Simulation summary

An O atom (neighbours In at 2.08 Å (which has 5 O), In at 2.20 Å (6 O), In at 2.22 Å (5 O), In at 2.34 Å (5 O); 2.47 Å from the defect) at an O vacancy (charge +2; the missing O was bonded to 3 In and 1 Zn; nearest metals In at 2.2 Å, In at 2.4 Å, Zn at 2.7 Å, In at 2.7 Å and Zn at 2.9 Å) in amorphous 3:1:1 indium-gallium-zinc oxide was studied in HSE06 on r²SCAN geometries (remark: such values missed their lab check; a learned potential made the glass), where its C_Q (e²qQ/h) of ¹⁷O equals -2.47 MHz and its ηQ equals 0.20. the aqueous cleavage of the Si-O bond of Si(OSiH3)(OH)2-OSiH3 (a cluster model of SiO2) by F⁻ (no further explicit waters, etchant at 1 mol/L, associative path) was studied in B3LYP-D4/C-PCM (remark: this method missed its lab check; with so few waters the barrier may be far off), where its free energy rise between the two structures that determine the ωB97M-V barrier (25 °C) equals 41.6 kJ/mol. Si_Hf in hafnia (HfO₂) (Pca2₁) (total magnetization (μB): 1 for q = +1, 0 for q = 0) was studied in HSE06 (remark: from an extrapolated curve; such values missed their lab check), where its lattice relaxation energy in charge state +1, starting from the relaxed structure of charge state 0 equals 1.50 eV and its Huang–Rhys factor on the q = +1 potential energy surface, starting from the q = 0 structure equals 47. A Ga atom (bonded to 4 O; 2.73 Å from the defect) at interstitial H (charge -1; as a hydroxyl; nearest metals Ga at 2.4 Å, Ga at 2.6 Å, In at 2.6 Å, Ga at 2.7 Å and In at 3.0 Å) in amorphous indium-gallium oxide (1:2 In:Ga) was studied in r²SCAN (remark: not checked against measurements; a learned potential made the glass; metals trap two of the electrons, and in HSE06 such forms are almost never as stable as charge +1; without the cell's charged background, about 0.2 eV higher per unit of positive charge; with the core hole its sign may differ), where its Ga 1s binding energy shift in the initial-state approximation, relative to the Ga mean in the pristine film equals 0.03 eV and its Ga 1s BE shift (initial state only, same atom, defective minus pristine) equals -0.14 eV. The (N_O–Y_Zr) defect complex in baddeleyite (zirconium dioxide) (charge -1, spin 1/2, on the O site with 4 Zr at a mean 2.21 Å, about C1 symmetry, nucleus: Zr with 6 O at 2.07 to 2.25 Å and 1 N at 2.25 Å, 2.25 Å from the atom with the most spin) was studied in PBEsol on HSE06 geometries (remark: this charge is never the stable one; the sign means little, as η is near 1), where its quadrupolar coupling constant of ⁹¹Zr equals -21.4 MHz. Within rev-vdW-DF2, F diffusing outward at the Si/Ti-terminated (131) surface of TiSi₂ in the C54 structure (axes a < b < c, the most weakly bound atom of an adsorbed layer of 5.4 F atoms/nm² (4 per cell), with the others left on the surface, from its most stable site 2.15 to 4.3 Å deep to that up to 2.15 Å deep) (remark: not checked against measurements; metastable, as a structure with a displaced host atom lies lower; the saddle leads to a state with a displaced host atom) is found to have an energy barrier for the entire pathway, neglecting zero-point vibrational energy of 1.20 eV, a zero-point vibrational energy (ZPVE) correction to the barrier height of -0.01 eV and a pre-exponential factor k0 of the rate coefficient at 300 °C of 4.9e+12 s⁻¹. Within RPBE//rev-vdW-DF2, the reaction Ru(cymene)(chd)* → Ru(cyclo[CH2CHCHCHCHCH])(cymene)* + H* on Ru(10-15) precovered with 0.6 cymene per nm² (1.69 nm² cell, chd: 1,3-cyclohexadiene, cymene: p-cymene) (remark: the barrier may be far too high, as the path may not begin at the reactant's lowest pose; the layer rearranges into a higher form than its reference, and a lower one may exist; the search may have missed a lower arrangement of the layer) is found to have a TS energy vs. gas-phase reactant of -0.16 eV and a transition-state energy relative to that on the clean surface, both referenced to the gas phase of 1.69 eV. the surface reaction AlH(N(CH₃)₃)(ads) → AlH(ads) + N(CH₃)₃(ads) on Ni₂Al₃(10-11) with Al termination was studied in RPBE//rev-vdW-DF2 (remark: this method puts whole depositions too far uphill), where its reaction energy at infinite separation of the adsorbed species equals 0.04 eV. Within LAK on r²SCAN geometries, an O atom (bonded to 3 In and 1 Zn at 1.94 to 2.44 Å) in amorphous 2:1:3 indium-gallium-zinc oxide (melt-quench model no. 7, without defects) (remark: such values missed their lab check; a learned potential made the glass) is found to have a C_Q (e²qQ/h) of ¹⁷O of 3.88 MHz. Within RPBE on r²SCAN geometries, a struck S lattice atom in tungsten disulfide (WS₂) (2H, struck atom bonded to 3 W, 168-atom supercell, T = 0 K, r2SCAN+rVV10 lattice, kick direction near 3° off [11-20], 47° from pointing at a bonded neighbour, straight-line path 0.2 Å from the S atom 3.2 Å in front, one run after a 24.8 eV kick) (remark: not checked against measurements) is found to have a maximum potential energy along the trajectory relative to the perfect crystal of 19.30 eV. The etch step (*O)2SiF2 + Cl2(g) → (*O)SiClF2 + *OCl (Cl2 breaking the Si-O back bond) on α-quartz SiO2(0001) with 9.7 F per nm² (1.44 nm² cell) was studied in transition-state theory on rev-vdW-DF2//r²SCAN+rVV10 (remark: r2SCAN+rVV10 missed its lab check on barriers; a lower path may exist), where its log10 of the reaction rate per free site (s⁻¹) from the gas at 1 Torr and 25 °C equals -38.3, its log10 of the reaction rate per free site (s⁻¹) from the gas at 1 Torr and 250 °C equals -21.0, its log10 of the reaction rate per free site (s⁻¹) from the gas at 1 Torr and 600 °C equals -11.7, its log10 of the first-order rate constant in s⁻¹ for reaction of the adsorbed reactant at 25 °C equals -30.8 and its log10 of the first-order rate constant in s⁻¹ for reaction of the adsorbed reactant at 250 °C equals -12.8. S on N's site next to a vacancy of Ga in wurtzite GaN (P63mc) (charge +1, spin 3/2, about C3v symmetry, nucleus: Ga with 4 N at 1.93 to 1.94 Å, 1.94 Å from the atom with the most spin, mean of 3 alike) was studied in PBEsol on HSE06 geometries (remark: the ground state is unsure), where its nuclear quadrupole coupling constant (NQCC) of gallium-69 equals 8.79 MHz and its ∫(ρ↑ − ρ↓) dV over the atom's Voronoi cell equals 0.003 electrons.